DFT results

crystal; system; method; remark; result
a shorted capacitor of polar (Pca21) Hf0.5Zr0.5O2 (001) between Ta-ended TaN(111) electrodes; 8 cation planes thick, ordered alloy, rock-salt TaN strained to fit the film, abrupt single-domain model, polarization counted from cubic fluorite, with 1/2 O added and 1/2 H added for each outermost cation at its top interface, polarized away from the top interface; HSE06 band edges on the r2SCAN+rVV10 line-up; "this method missed its lab check; an electrode reconstructed"; "Schottky barrier for electrons Φ_Bn (P away from the contact) 0.71 eV; electron Schottky barrier height with polarization pointing toward the interface 2.20 eV; hole SBH at the interface on the tail side of the polarization vector 5.09 eV; depth of the valence-band maximum below the electrode Fermi level (P toward the interface) 3.59 eV"
ferroelectric Pca2_1 ZrO₂(001) film sandwiched between V(110) electrodes under short-circuit conditions; film thickness 8 cation planes, BCC V electrodes strained to the film, sharp interfaces, single domain, cubic fluorite reference for P; spin-polarized r2SCAN+rVV10 on geometries relaxed without spin; "the same calculation in HSE06 missed its lab check; a band edge is near the Fermi level in r2SCAN+rVV10, so carriers may spill into the film; electrons in the film probably pin an interface's barrier"; electron Schottky barrier height with polarization pointing toward the interface 0.27 eV
a shorted capacitor of tetragonal (P4mm) KNbO3 (001) between Fe(001) electrodes; 17 cation planes thick, ending in NbO2, bcc Fe strained to fit the film, abrupt single-domain model; PBEsol with a finer k-mesh on r2SCAN+rVV10 geometries; "the same calculation in HSE06 missed its lab check; sensitive to the k-mesh; carriers spilled into the film in r2SCAN+rVV10, so barriers and fields reflect a pinned band edge, not the interface"; "Schottky barrier for electrons Φ_Bn (P away from the contact) 0.22 eV; electron Schottky barrier height with polarization pointing toward the interface -0.28 eV; hole SBH at the interface on the tail side of the polarization vector 1.32 eV; depth of the valence-band maximum below the electrode Fermi level (P toward the interface) 1.82 eV"
short-circuited Pt/BaTiO₃/Pt heterostructure (tetragonal P4mm film, all layers (001)-oriented); TiO₂-terminated film, 17 cation planes, fcc Pt electrodes clamped to the film lattice, abrupt monodomain model, top interface with a full layer of Hf on the outermost cation sites, polarization pointing into the top interface; TASK on r2SCAN+rVV10 geometries; the same calculation in HSE06 missed its lab check; "Schottky barrier for electrons Φ_Bn (P away from the contact) 0.50 eV; electron Schottky barrier height with polarization pointing toward the interface 0.82 eV; hole SBH at the interface on the tail side of the polarization vector 2.13 eV; depth of the valence-band maximum below the electrode Fermi level (P toward the interface) 1.81 eV"